First-principles data

| formula | system | method | result |
|---|---|---|---|
| [Fe(C3H2O4)2(H2O)2]²⁻ in aqueous solution | octahedral, quintet, ligand bound by 4 carboxyl O; ligand, in any protonation state: malonate | ωB97M-V/SMD//B3LYP-D4 with no outer waters | intrinsic atomic orbital (IAO) charge of the Fe atom 1.40 e; mean intrinsic atomic orbital charge per malonate ligand -1.77 e; average IAO charge per water ligand 0.07 e; IAO partial charge of the most positively charged hydrogen atom 0.426 e; spin population on Fe 3.77 |
| [Fe(C3H4N2)2(H2O)4]²⁺(aq) | octahedral, quintet, ligand bound by 2 ring N, protonated at ring N ×2; ligand, in any protonation state: imidazole | ωB97M-V/SMD//B3LYP-D4 with no outer waters | intrinsic atomic orbital (IAO) charge of the Fe atom 1.41 e; mean intrinsic atomic orbital charge per imidazole ligand 0.13 e; average IAO charge per water ligand 0.08 e; IAO partial charge of the most positively charged hydrogen atom 0.431 e; spin population on Fe 3.78 |